When an extra O atom in amorphous Ru50Ti50 (mean over cells) is calculated with r2SCAN on a learned potential's geometries (remark: a learned potential made the glass; too high, as those sites weren't relaxed in DFT), the median relative site energy vs. the most stable site, other sites only is 1.79 eV.